DFT results

DFT-r2SCAN predicts that Sn$_3$Pt$_4$PdBa$_2$ (P$\bar{4}$m2) has a plasma frequency of 4.13 eV, a rms Fermi velocity of 5.39 ×10⁵ m/s, a resistivity times mean free path of 16.1 ×10⁻¹⁶ Ω m², a lowest plasma frequency of 2.61 eV, a highest plasma frequency of 4.70 eV and a resistivity times mean free path along best axis of 12.6 ×10⁻¹⁶ Ω m².

DFT-r2SCAN gives Zn$_3$AgSr$_2$ (Fmmm) a reflectance (450 nm) of 69 %, a reflectance (550 nm) of 67 %, a reflectance (633 nm) of 66 % and a reflectance (650 nm) of 67 %.